{"compound": "AuNaI3", "space_group": "C2/m, monoclinic", "system": "(100)-oriented surface, 11.0 Å thick layer", "method": "TPSS", "electron affinity [eV]": 5.13}
{"compound": "ScCaS2", "space_group": "R-3m, rhombohedral", "method": "r²SCAN", "lattice constant a [Å]": 3.806, "lattice constant c [Å]": 19.09}
{"compound": "InZnAsSe", "space_group": "R3m, rhombohedral", "method": "LDA", "remark": "doubtful: it includes the strain energy of another functional's geometry", "formation energy [eV/atom]": -0.35}
{"compound": "Pd3Au4Bi", "space_group": "I4/mmm", "system": "neutral Bi vacancy, 32-atom cell", "method": "HISS", "density of states within about 0.4 eV of the Fermi level [states/eV per atom]": 0.293}
{"compound": "Zn3Hg4Se2Te5", "space_group": "Cm, monoclinic", "system": "Ga-on-Hg substitution (site 3 of 4), 1 in every 12 substituted", "method": "optB88-vdW", "remark": "doubtful: it includes the strain energy of another functional's geometry", "substitution energy [eV]": -0.51}
{"compound": "Zr4NiGe", "space_group": "I422", "method": "HSE06", "density of states within about 0.4 eV of the Fermi level [states/eV per atom]": 0.835}
{"compound": "ZnAu2Sc2Mg3", "space_group": "P-4m2, tetragonal", "system": "neutral Au on the Sc site, periodic cell with 32 atoms", "method": "MS-B86bl", "density of states within about 0.4 eV of the Fermi level [states/eV per atom]": 0.495}
{"compound": "L12 Rh3Ta", "space_group": "Pm-3m, cubic", "system": "Sn-on-Ta substitution, 1 in every 8 substituted", "method": "r²SCAN", "substitution energy [eV]": 1.28}
{"compound": "La5PAs4", "space_group": "Immm, orthorhombic", "method": "HSE06", "remark": "doubtful: the gap is so narrow that the bands may be crossed or inverted", "computed smallest direct gap [eV]": 0.450}
{"compound": "Sc2Ni3Zn", "space_group": "P63/mmc", "method": "PBEsol", "lowest optical phonon at the zone centre (negative if imaginary) [cm⁻¹]": 88.11}
{"compound": "W2Mo2S5Te3", "space_group": "Pm", "system": "Sb substituting for Te (site 1 of 3), 1 in 6", "method": "HSE06+D3(BJ)", "computed widest gap near the Fermi level [eV]": 0.563, "computed gap between filled and empty levels [eV]": 0.000}
{"compound": "Ba2IrAl", "space_group": "R3m", "method": "PBEsol", "computed band gap [eV]": 0.00}
{"compound": "HfZrCN", "space_group": "I-4m2", "system": "(100) surface, 11.5 Å film", "method": "LDA", "remark": "doubtful: it includes the strain energy of another functional's geometry", "surface energy [J/m2]": 1.99}
{"compound": "Al4GaFe7", "space_group": "P-3m1, trigonal", "system": "Sn-on-Al substitution (next to 1 Al, 10 Fe and 3 Ga), 1 in every 12 substituted", "method": "PBEsol", "density of states within about 0.4 eV of the Fermi level [states/eV per atom]": 0.815, "spin polarisation near the Fermi level [%]": -31.39, "net spin moment of the cell [μB]": 38.36, "largest spin moment on one atom [μB]": 2.216}
{"compound": "Al4Cu5Co", "space_group": "C2/m, monoclinic", "system": "(010)-oriented surface, 5.9 Å thick layer", "method": "EAM (force field)", "surface energy [J/m2]": 1.24}
{"compound": "sodalite-type Al6Ca4O13", "method": "DD-RSH-CAM", "computed widest gap near the Fermi level [eV]": 7.989, "computed gap between filled and empty levels [eV]": 7.989}
{"compound": "Pd2MgSr", "space_group": "R-3m, rhombohedral", "system": "(11-20)-oriented surface, 9.0 Å thick layer", "method": "N12", "work function [eV]": 3.17}
{"compound": "Ni2CoTe2", "space_group": "Ibam, orthorhombic", "system": "(010)-oriented surface, 10.4 Å thick layer", "method": "HISS", "density of states within about 0.2 eV of the Fermi level [states/eV per atom]": 0.281}
{"compound": "Al2NiIr2MnTi2", "space_group": "P-4m2, tetragonal", "system": "neutral Mn on the Ir site (site 2 of 2), periodic cell with 32 atoms", "method": "PBEsol", "mean outward shift of the defect site's first shell of neighbours [Å]": -0.050, "largest shift of a host atom [Å]": 0.067}
{"compound": "pyrite-type CdO2", "method": "HSE06", "volume [Å³/atom]": 12.6}
{"compound": "BSi2P", "space_group": "I-42d, tetragonal", "method": "PBEsol", "bulk modulus [GPa]": 124}
{"compound": "VTiN", "space_group": "P21/c, monoclinic", "method": "SevenNet-l3i5 (machine-learned potential)", "lowest optical phonon at the zone centre (negative if imaginary) [cm⁻¹]": 139.9}
{"compound": "Ni5Pt4Mn", "space_group": "P4/m, tetragonal", "method": "r²SCAN", "lattice constant a [Å]": 5.974, "lattice constant c [Å]": 3.626, "density [g/cm³]": 14.49, "mean distance to the nearest neighbour [Å]": 2.593, "shortest distance between two atoms [Å]": 2.586}
{"compound": "Y3ScAl4O12", "space_group": "Pm", "method": "r²SCAN", "formation energy [eV/atom]": -3.62}